First-principles data

crystal  space group  theory  remark  energy relative to the P-1 order with 80% unlike pairs [meV/atom]
In3TeSeS2  P1, #1  MS0  doubtful: it includes the strain energy of another functional's geometry  0.426